Simulation summary

| Compound | Symmetry | System | Method | P off-site displacement [Å] |
|---|---|---|---|---|
| cubic Cu (copper) | Fm-3m | C_i–P_Cu defect pair, separated by 4.04 Å, 1 host atom adjacent to both, 6 Cu around C, 108-site supercell | r2SCAN meta-GGA | 0.05 |